Within HSE06, an In5NiPd4(110) slab [P4/mmm, no. 123] (9.0 Å thick) is found to have an electronic DOS in a window of about ±0.2 eV centered on the Fermi energy of 0.304 states/eV per atom. Within r2SCAN, Y3Si4 [Cmcm, no. 63] is found to have a heat of formation of -0.77 eV per atom. Within r2SCAN, a BiPtS(001) slab [P2_13, no. 198] (12.6 Å thick) is found to have a γ_surf of 0.41 J m⁻². Within r2SCAN+rVV10, a trirutile WNbLiO6(100) slab (9.4 Å thick) is found to have an IP of 8.01 eV.